Formula & Space group & Theory & Remark & Result \\
\hline
magnesium mercury zinc sulfide Mg₂Hg₂ZnS₅ & Cm & HSE06 & - & directionally averaged hole effective mass (harmonic mean) 0.498 m_0; VRH shear modulus G 21.53 GPa; Young's modulus E in the Hill approximation 57.85 GPa; VRH Poisson's ratio 0.344; longitudinal sound speed in the polycrystalline material 4.333 km s⁻¹; transverse elastic wave velocity in the polycrystal 2.115 km s⁻¹ \\
RbCrTeS & Cm & HLE16 & doubtful: the gap is so narrow that the bands may be inverted & directionally averaged hole effective mass (harmonic mean) 0.796 m_0 \\
lithium barium phosphide Li₂BaP₂ & I4/mmm & SCAN+rVV10 & - & directionally averaged hole effective mass (harmonic mean) 0.509 m_0 \\
LiGaS2 & I-42d & optB88-vdW & - & directionally averaged hole effective mass (harmonic mean) 0.599 m_0 \\
strontium calcium selenide SrCa₂Se₃ & P3̄m1 & LDA & - & directionally averaged hole effective mass (harmonic mean) 0.371 m_0; VRH shear modulus G 35.02 GPa; Young's modulus E in the Hill approximation 86.63 GPa; elastic tensor component C11 98.36 GPa; elastic tensor component C12 28.32 GPa \\
Mg4Hg2Se4TeS & Cm & r2SCAN & doubtful & directionally averaged hole effective mass (harmonic mean) 0.345 m_0 \\
NaScPoTe & R3̄m & r2SCAN & - & directionally averaged hole effective mass (harmonic mean) 0.252 m_0 \\
KLaSeTe & R3m & LDA & - & directionally averaged hole effective mass (harmonic mean) 0.526 m_0 \\
lithium silver bismuth chloride Li₂AgBiCl₆ & R3 & PBEsol & - & directionally averaged hole effective mass (harmonic mean) 2.311 m_0; VRH shear modulus G 9.25 GPa; Young's modulus E in the Hill approximation 24.97 GPa; elastic tensor component C11 43.83 GPa; elastic tensor component C12 23.99 GPa \\
Na₂SrSiO₄ & I4̄2m & PBEsol & - & directionally averaged hole effective mass (harmonic mean) 3.606 m_0; VRH shear modulus G 23.84 GPa; Young's modulus E in the Hill approximation 64.66 GPa; elastic tensor component C11 158.5 GPa; elastic tensor component C12 6.16 GPa; elastic tensor component C13 56.53 GPa \\
potassium indium iodide K₂InI₅ & C2 & mBEEF & - & directionally averaged hole effective mass (harmonic mean) 1.988 m_0 \\
Ga₂AlP₂Sb & I4̄m2 & HLE17 & - & directionally averaged hole effective mass (harmonic mean) 0.214 m_0 \\